First-principles data

When MgCrO4·5H2O (P-1) is calculated with r2SCAN+rVV10, an upper bound, the depth of the polar well is 0.0 meV per atom and the barrier to reversing the polarisation is 0.0 meV per atom.
We ran rev-vdW-DF2, an upper bound on γ-SnF2 (P41212) and found that its depth of the polar well is 0.0 meV per atom and its barrier to reversing the polarisation is 0.0 meV per atom.
We ran r2SCAN+rVV10, an upper bound on KH3TeO4 (Pna2_1) and found that its depth of the polar well is 11.5 meV per atom and its barrier to reversing the polarisation is 14.8 meV per atom.
We ran rev-vdW-DF2 on Zn(OH)2 (P2_1) and found that its depth of the polar well is 56.4 meV per atom and its barrier to reversing the polarisation is 56.4 meV per atom.
We ran r2SCAN+D4 on BiSeBr (Pnma) and found that its depth of the polar well is 0.0 meV per atom and its barrier to reversing the polarisation is 0.0 meV per atom.
We ran r2SCAN+rVV10, an upper bound on K2SiO3 (Cmcm) and found that its depth of the polar well is 0.0 meV per atom and its barrier to reversing the polarisation is 0.0 meV per atom.
We ran r2SCAN+U on Cs2RbFeF6 (Fm-3m) and found that its depth of the polar well is 0.0 meV per atom and its barrier to reversing the polarisation is 0.0 meV per atom.
When LiFe2NbO6 (R3) is calculated with r2SCAN+U, the depth of the polar well is 60.6 meV per atom and the barrier to reversing the polarisation is 147.4 meV per atom.
When K2Sn(OH)6 (R-3) is calculated with r2SCAN+rVV10, the depth of the polar well is 0.0 meV per atom and the barrier to reversing the polarisation is 0.0 meV per atom.
When Na3YF6 (R3) is calculated with r2SCAN, an upper bound, the depth of the polar well is 8.0 meV per atom and the barrier to reversing the polarisation is 34.3 meV per atom.
When ice XIc (H2O) is calculated with r2SCAN+rVV10, the depth of the polar well is 111.1 meV per atom and the barrier to reversing the polarisation is 111.1 meV per atom.
When Sr3Sn2GeTe6 (Pm) is calculated with rev-vdW-DF2, the depth of the polar well is 13.5 meV per atom and the barrier to reversing the polarisation is 13.5 meV per atom.
When Cs2YF5 (P4/mmm) is calculated with r2SCAN, an upper bound, the depth of the polar well is 0.0 meV per atom and the barrier to reversing the polarisation is 0.0 meV per atom.
When PbHg2I6 (P1) is calculated with r2SCAN+rVV10, the depth of the polar well is -4.3 meV per atom and the barrier to reversing the polarisation is 3.9 meV per atom.
We ran r2SCAN+rVV10, an upper bound on PbSnF4 (Aem2) and found that its depth of the polar well is 2.4 meV per atom and its barrier to reversing the polarisation is 2.4 meV per atom.
When Li2SnSe3 (Cc) is calculated with r2SCAN+rVV10, an upper bound, the depth of the polar well is 24.2 meV per atom and the barrier to reversing the polarisation is 65.9 meV per atom.
We ran r2SCAN, an upper bound on LiSi2BO6 (P2_1) and found that its depth of the polar well is 0.0 meV per atom and its barrier to reversing the polarisation is 2.9 meV per atom.
When Pb2DyTaO6 (C2) is calculated with PBEsol, an upper bound, the depth of the polar well is 3.0 meV per atom and the barrier to reversing the polarisation is 3.0 meV per atom.
We ran r2SCAN, an upper bound on Na2TaVO6 (R3) and found that its depth of the polar well is 23.6 meV per atom and its barrier to reversing the polarisation is 23.6 meV per atom.
When Sb2AsF9 (Ama2) is calculated with r2SCAN, an upper bound, the depth of the polar well is 63.9 meV per atom and the barrier to reversing the polarisation is 63.9 meV per atom.
When Ge5Te4I2 (Cm) is calculated with optB88-vdW, the depth of the polar well is 8.1 meV per atom and the barrier to reversing the polarisation is 8.1 meV per atom.
We ran LDA, an upper bound on Sr2Nb2O7 (Cmc2_1) and found that its depth of the polar well is 2.7 meV per atom and its barrier to reversing the polarisation is 2.7 meV per atom.
When Ag2MnHfS4 (Pm) is calculated with r2SCAN+rVV10, the depth of the polar well is -1.8 meV per atom.
We ran r2SCAN+U on Tl3FeF6 (Fm-3m) and found that its depth of the polar well is 0.0 meV per atom and its barrier to reversing the polarisation is 0.0 meV per atom.